Computed values

transition-state theory on ωB97M-V//r2SCAN+rVV10 run on amorphous SiO2 with 4.1 OH per nm², reaction [C4H10O3P]* + Ru(chd)(CO)3 → [C4H10O3P]Ru(chd)(CO)2* + CO (Ru(chd)(CO)3 = tricarbonyl(1,3-cyclohexadiene)ruthenium) at a full inhibitor layer of butylphosphonic acid (bound by BuPO3H2 + OH* → PC4H10O3* + H2O; 3.4 per nm²), 1.45 nm² cell, gas at 10 Pa (remark: not checked against measurements; from a constrained structure, not a true saddle; one patch of a glass that a learned potential made; the slab has a lower form; with estimated vibrations) finished: Arrhenius activation energy of the surface reaction starting from the adsorbed state at 250 °C = 1.41 eV, log10 k_fwd (k_fwd in s⁻¹, adsorbed reactant) at 250 °C = 0.4, log10 of the rate constant of the reverse reaction in s⁻¹ at 250 °C = 9.4, log10 γ (γ = reaction probability per collision) at 250 °C = -11.8